DFT results

HSE run on LuMn2Ru2ScSi4 (C222, orthorhombic) finished: calculated bandgap = 0.00 eV
PBEsol+DMFT run on NbS2 (R-3m, rhombohedral) finished: largest local d moment surviving at long times in the paramagnet = 0.175 μB, max. d-shell μ_inst = 1.675 μB, quasiparticle mass enhancement = 1.114
HSE run on Cl2ILa (P21/m, monoclinic) finished: volume = 30.5 Å³/atom
HSE run on ordered ZnGa0.5Al0.5 (C2/m, monoclinic) finished: electronic density of states near the Fermi level (within about 0.4 eV) = 0.279 states/eV per atom
PET-OMAD-S (machine-learned potential) run on ordered AlSe0.5S0.5 (Cmmm, orthorhombic), m/n superlattice, m = 1, n = 1 finished: formation energy = -0.66 eV per atom
HSE run on BiO3Y (P-3m1, trigonal), m/n superlattice, m = 2, n = 2 finished: ρ = 8.007 g/cm^3, mean NN distance = 2.323 angstrom, lattice constant a = 3.726 angstrom, c lattice constant = 11.93 angstrom, average distance between Y and its 7 nearest neighbours = 2.384 angstrom, average distance between Bi and its 7 nearest neighbours = 2.455 angstrom
HISS run on CoGe2V (P4/nmm, tetragonal) finished: calculated bandgap = 0.00 eV
r²SCAN+SOC run on Nb2Al3Pt3 (Pmmm), 1 + 1 superlattice finished: electronic density of states near the Fermi level (within about 0.4 eV) = 0.677 states/eV per atom